Calculations on TiZrN₂ (No. 123) with DFT (LDA) yield a volume per atom of 10.5 Å^3/atom. With MS2, we obtain for Mg2Pb (Fm-3m) (at 4 GPa) an average DOS within approximately ±0.2 eV of the Fermi level of 0.081 states/eV per atom. With DFT-PBEsol, we obtain for Zn₂BeMgS₄ (No. 160) (-2.4% strain applied along the [11̄00] axis) a m_e* of 0.22 mₑ. Calculations on CuPb₂TeO₆ (No. 87) (biaxial ε_∥ = -1%, (001) plane) with r²SCAN+rVV10 yield a net spin moment of 0.10 μB per atom.